Computed values

| compound | symmetry | system | method | remark | result |
|---|---|---|---|---|---|
| WN | Pm-3m | interstitial F, F takes a site of N and pushes that atom out, under 1 bar each of HF and H2, if no compound forms | r2SCAN+rVV10 on rescaled r2SCAN geometries | not checked against measurements; the lowest interstitial has a host atom off its site, which may take a high barrier to reach; in the undisturbed crystal it would dissolve less, bind to vacancies much more strongly and perhaps move faster | log10 of the solubility in F atoms per host atom (100 °C) -24.7; log10 of the solubility in F atoms per host atom (400 °C) -15.6; log10 of the solubility in F atoms per host atom (800 °C) -11.3 |
| vitreous Si₄O₅N₂ | - | reaction Si-N + NH3 → Si-NH2 + H-N of one molecule with one Si-N bond, cleavage of one typical 1.71 Å bond between the attacked Si (bonded to 1 O, 3 N) and N (bonded to 3 Si, at 113° and 119° to the cleaved bond) | r2SCAN on r2SCAN+rVV10 geometries | barely checked against measurements; a learned potential made the glass; probably about 0.2 eV too low, to judge by coupled cluster on molecules; the attacked bond doesn't fully break | transition-state energy (relative to the free gas and the empty glass) 2.28 eV |